clean Mo(110) surface, Cl atom (in ClW; bonded to W) of reacted WCl5 (split into ClW (on Mo) and 4 × Cl (on Mo)), coverage 0.89 per nm² by r2SCAN+rVV10 (remark: other products may be lower) => bond distance R(Cl–W) 2.29 Å, perpendicular height above the outermost heavy atom of the adsorbate-free substrate 4.1 Å
clean Ru(0001) surface, Cl atom (in Cl3W; bonded to W, and to Ru of the surface) of the adsorbed product of the step WCl4* → WCl3* + Cl* (earlier: WCl5 dissociates at its bond to Cl), coverage 0.99 per nm² by r2SCAN+rVV10 (remark: the product may have lower forms) => bond distance R(Cl–W) 2.34 Å, adsorbate–surface Cl–Ru bond length 2.49 Å, perpendicular height above the outermost heavy atom of the adsorbate-free substrate 2.6 Å
pristine NiSi(010) in the Pnma setting with b as the smallest lattice parameter, Cl atom (bonded to W) of intact adsorbed WOCl4, coverage 0.89 per nm² by r2SCAN+rVV10 (remark: the thin slab distorts; the surface is metastable, as it has a lower form; at best metastable, as a reacted form is lower) => bond distance R(Cl–W) 2.31 Å, perpendicular height above the outermost heavy atom of the adsorbate-free substrate 4.3 Å
Si-terminated bare CoSi$_{2}$(111) surface (outermost trilayer Si-Co-Si), Cl atom (in Cl2W; bonded to W, and to Si of the surface) of reacted WCl5 (split into Cl2W (on Co and Si), 2 × Cl (on Si) and Cl (on Co and Si)), coverage 0.91 per nm² by r2SCAN+rVV10 (remark: other products may be lower) => bond distance R(Cl–W) 2.61 Å, adsorbate–surface Cl–Si bond length 2.20 Å, perpendicular height above the outermost heavy atom of the adsorbate-free substrate 2.3 Å